Simulation summary

At the r²SCAN level, an O atom (bonded to 2 In and 2 Zn; 3.05 Å from the defect) at interstitial H (charge -1; as H on metal; nearest metals Zn at 1.6 Å, Zn at 1.8 Å, Zn at 2.3 Å, Zn at 3.1 Å and In at 3.3 Å) in amorphous indium-zinc oxide (1:2 In:Zn) (remark: not checked against measurements; a learned potential made the glass; usually not the lowest form at this charge; includes a lasting rearrangement of the glass; without the cell's charged background, about 0.2 eV higher per unit of positive charge; with the core hole its sign may differ) shows an O 1s binding energy shift in the initial-state approximation, relative to the O mean in the pristine film of -0.11 eV and an initial-state chemical shift of the O 1s XPS binding energy from the same atom's defect-free value of -0.15 eV.
At the r²SCAN level, an O atom (bonded to 2 Ga and 2 Zn; 3.17 Å from the defect) at an O vacancy (charge 0; the missing O was bonded to 1 In, 1 Ga and 2 Zn; nearest metals Ga at 1.5 Å, Zn at 1.5 Å, Zn at 2.3 Å, In at 2.7 Å and Ga at 3.4 Å) in amorphous multicomponent oxide with In, Ga and Zn cations in a mole ratio of 1:3:2 (remark: not checked against measurements; a learned potential made the glass; with the core hole its sign may differ) shows an O 1s binding energy shift in the initial-state approximation, relative to the O mean in the pristine film of 0.57 eV and an initial-state chemical shift of the O 1s XPS binding energy from the same atom's defect-free value of -0.37 eV.
At the r²SCAN level, an O atom (bonded to 1 In, 1 Ga and 1 Zn; 3.06 Å from the defect) at interstitial H (charge -1; as a hydroxyl; nearest metals Zn at 2.3 Å, Ga at 2.3 Å, In at 2.5 Å, Ga at 2.8 Å and In at 2.8 Å) in amorphous InGaZnO4 generated with a cooling rate of 3 K/ps (remark: not checked against measurements; a learned potential made the glass; it may ionize in a larger cell; metals trap two of the electrons, and in HSE06 such forms are almost never as stable as charge +1; without the cell's charged background, about 0.2 eV higher per unit of positive charge; with the core hole its sign may differ) shows an O 1s binding energy shift in the initial-state approximation, relative to the O mean in the pristine film of -0.28 eV and an initial-state chemical shift of the O 1s XPS binding energy from the same atom's defect-free value of -0.04 eV.
At the r²SCAN level, an O atom (bonded to 1 In and 3 Zn; 3.65 Å from the defect) at an O vacancy (charge +2; the missing O was bonded to 2 In and 2 Zn; nearest metals In at 2.4 Å, Zn at 2.7 Å, In at 2.8 Å, Zn at 3.2 Å and In at 3.6 Å) in amorphous multicomponent oxide with In, Ga and Zn cations in a mole ratio of 2:1:2 (remark: not checked against measurements; a learned potential made the glass; includes a lasting rearrangement of the glass; without the cell's charged background, about 0.2 eV higher per unit of positive charge; with the core hole its sign may differ) shows an O 1s binding energy shift in the initial-state approximation, relative to the O mean in the pristine film of 0.11 eV and an initial-state chemical shift of the O 1s XPS binding energy from the same atom's defect-free value of 0.29 eV.
According to r²SCAN, an O atom (bonded to 3 In; 2.91 Å from the defect) at interstitial H (charge -1; as H on metal; nearest metals Zn at 1.8 Å, In at 1.9 Å, Zn at 3.0 Å, Zn at 3.1 Å and In at 3.2 Å) in amorphous In-Ga-Zn oxide (In:Ga:Zn = 4:2:3) (remark: not checked against measurements; a learned potential made the glass; usually not the lowest form at this charge; without the cell's charged background, about 0.2 eV higher per unit of positive charge; with the core hole its sign may differ) has an O 1s binding energy shift in the initial-state approximation, relative to the O mean in the pristine film of -0.56 eV and an initial-state chemical shift of the O 1s XPS binding energy from the same atom's defect-free value of -0.16 eV.
At the r²SCAN level, an O atom (bonded to 2 In and 1 Zn; to 3 In and 1 Zn without the defect; 3.31 Å from the defect) at an O vacancy holding two H (charge +2; as one H on metal and a hydroxyl; the missing O was bonded to 1 In, 1 Ga and 2 Zn; nearest metals Zn at 1.7 Å, Ga at 2.0 Å, Zn at 2.1 Å, In at 3.0 Å and Ga at 3.4 Å) in amorphous multicomponent oxide with In, Ga and Zn cations in a mole ratio of 3:1:2 (remark: not checked against measurements; a learned potential made the glass; includes a lasting rearrangement of the glass; without the cell's charged background, about 0.2 eV higher per unit of positive charge; with the core hole its sign may differ) shows an O 1s binding energy shift in the initial-state approximation, relative to the O mean in the pristine film of -0.24 eV and an initial-state chemical shift of the O 1s XPS binding energy from the same atom's defect-free value of -0.47 eV.
According to r²SCAN, an O atom (bonded to 3 In; 1.61 Å from the defect) at interstitial H (charge -1; as a hydroxyl; nearest metals In at 2.8 Å, In at 2.8 Å, In at 2.9 Å, In at 3.0 Å and In at 3.1 Å) in amorphous multicomponent oxide with In, Ga and Zn cations in a mole ratio of 2:1:1 (remark: not checked against measurements; a learned potential made the glass; it may ionize in a larger cell; metals trap two of the electrons, and in HSE06 such forms are almost never as stable as charge +1; includes a lasting rearrangement of the glass; without the cell's charged background, about 0.2 eV higher per unit of positive charge; with the core hole its sign may differ) has an O 1s binding energy shift in the initial-state approximation, relative to the O mean in the pristine film of -0.31 eV and an initial-state chemical shift of the O 1s XPS binding energy from the same atom's defect-free value of 0.28 eV.
At the r²SCAN level, an O atom (bonded to 2 In, 1 Ga and 1 Zn; 3.99 Å from the defect) at an O vacancy holding one H (charge +1; as H on metal; the missing O was bonded to 1 In and 3 Zn; nearest metals Zn at 1.9 Å, Zn at 1.9 Å, Zn at 1.9 Å, In at 2.4 Å and Zn at 3.4 Å) in amorphous multicomponent oxide with In, Ga and Zn cations in a mole ratio of 1:1:4 (remark: not checked against measurements; a learned potential made the glass; without the cell's charged background, about 0.2 eV higher per unit of positive charge; with the core hole its sign may differ) shows an O 1s binding energy shift in the initial-state approximation, relative to the O mean in the pristine film of -0.25 eV and an initial-state chemical shift of the O 1s XPS binding energy from the same atom's defect-free value of 0.03 eV.
According to r²SCAN, an O atom (bonded to 2 In and 2 Ga; 3.95 Å from the defect) at interstitial H (charge -1; as a hydroxyl; nearest metals Ga at 2.4 Å, Ga at 2.7 Å, In at 2.7 Å, Ga at 2.9 Å and Ga at 3.6 Å) in amorphous indium-gallium oxide (1:5 In:Ga) (remark: not checked against measurements; a learned potential made the glass; metals trap two of the electrons, and in HSE06 such forms are almost never as stable as charge +1; includes a lasting rearrangement of the glass; without the cell's charged background, about 0.2 eV higher per unit of positive charge; with the core hole its sign may differ) has an O 1s binding energy shift in the initial-state approximation, relative to the O mean in the pristine film of 0.34 eV and an initial-state chemical shift of the O 1s XPS binding energy from the same atom's defect-free value of 0.16 eV.
According to r²SCAN, an O atom (bonded to 1 In and 2 Ga; 1.72 Å from the defect) at interstitial H (charge +1; as a hydroxyl; nearest metals Ga at 2.4 Å, In at 2.5 Å, Ga at 2.7 Å, Ga at 2.8 Å and In at 3.2 Å) in amorphous multicomponent oxide with In, Ga and Zn cations in a mole ratio of 2:2:1 (remark: not checked against measurements; a learned potential made the glass; without the cell's charged background, about 0.2 eV higher per unit of positive charge; with the core hole its sign may differ) has an O 1s binding energy shift in the initial-state approximation, relative to the O mean in the pristine film of -0.06 eV and an initial-state chemical shift of the O 1s XPS binding energy from the same atom's defect-free value of -0.04 eV.
At the r²SCAN level, an O atom (bonded to 3 In and 1 Ga; 2.72 Å from the defect) at interstitial H (charge -1; as a hydroxyl; nearest metals Zn at 2.3 Å, Zn at 2.4 Å, Ga at 2.5 Å, Ga at 2.6 Å and In at 2.6 Å) in amorphous In-Ga-Zn oxide (In:Ga:Zn = 3:1:1) (remark: not checked against measurements; a learned potential made the glass; it may ionize in a larger cell; metals trap two of the electrons, and in HSE06 such forms are almost never as stable as charge +1; without the cell's charged background, about 0.2 eV higher per unit of positive charge; with the core hole its sign may differ) shows an O 1s binding energy shift in the initial-state approximation, relative to the O mean in the pristine film of 0.66 eV and an initial-state chemical shift of the O 1s XPS binding energy from the same atom's defect-free value of 0.02 eV.
At the r²SCAN level, an O atom (bonded to 3 In and 1 Zn; 3.96 Å from the defect) at an O vacancy holding two H (charge +2; as one H on metal and a hydroxyl; the missing O was bonded to 2 In, 1 Ga and 1 Zn; nearest metals In at 1.6 Å, Ga at 2.4 Å, In at 2.5 Å, Zn at 2.8 Å and In at 3.7 Å) in amorphous multicomponent oxide with In, Ga and Zn cations in a mole ratio of 4:1:1 (remark: not checked against measurements; a learned potential made the glass; without the cell's charged background, about 0.2 eV higher per unit of positive charge; with the core hole its sign may differ) shows an O 1s binding energy shift in the initial-state approximation, relative to the O mean in the pristine film of 0.20 eV and an initial-state chemical shift of the O 1s XPS binding energy from the same atom's defect-free value of 0.24 eV.